First-principles data

We ran a learned potential, harmonic, on a structure that the potential relaxed and DFT didn't on BePt₂PdCa₂ in C2/m (element: Be) and found that its lowest optical phonon at Γ (negative if imaginary) by a learned potential is 86 cm⁻¹, its highest phonon at Γ without the LO shift by a learned potential is 307 cm⁻¹, its lowest phonon among the waves that double the cell (negative if imaginary) by a learned potential is 47 cm⁻¹, its most imaginary phonon (negative, or 0 if there is none) by a learned potential is 0 cm⁻¹, its top of the phonon spectrum by a learned potential is 391 cm⁻¹ and its mean phonon frequency by a learned potential is 176 cm⁻¹.

We ran a learned potential, harmonic, on a structure that the potential relaxed and DFT didn't on AlSc₂ in P6̄2m and found that its lowest optical phonon at Γ (negative if imaginary) by a learned potential is 111 cm⁻¹, its highest phonon at Γ without the LO shift by a learned potential is 303 cm⁻¹, its lowest phonon among the waves that double the cell (negative if imaginary) by a learned potential is -58 cm⁻¹, its most imaginary phonon (negative, or 0 if there is none) by a learned potential is -58 cm⁻¹ and its top of the phonon spectrum by a learned potential is 303 cm⁻¹.

When MnLiGeF₇ in C2 is calculated with a learned potential, harmonic, on a structure that the potential relaxed and DFT didn't, the lowest optical phonon at Γ (negative if imaginary) by a learned potential is 58 cm⁻¹, the highest phonon at Γ without the LO shift by a learned potential is 697 cm⁻¹, the lowest phonon among the waves that double the cell (negative if imaginary) by a learned potential is 16 cm⁻¹, the most imaginary phonon (negative, or 0 if there is none) by a learned potential is 0 cm⁻¹, the top of the phonon spectrum by a learned potential is 703 cm⁻¹ and the mean phonon frequency by a learned potential is 323 cm⁻¹.

We ran a learned potential, harmonic, on a structure that the potential relaxed and DFT didn't on YOBr in R-3m and found that its lowest optical phonon at Γ (negative if imaginary) by a learned potential is 80 cm⁻¹, its highest phonon at Γ without the LO shift by a learned potential is 515 cm⁻¹, its lowest phonon among the waves that double the cell (negative if imaginary) by a learned potential is 14 cm⁻¹, its most imaginary phonon (negative, or 0 if there is none) by a learned potential is 0 cm⁻¹, its top of the phonon spectrum by a learned potential is 589 cm⁻¹ and its mean phonon frequency by a learned potential is 245 cm⁻¹.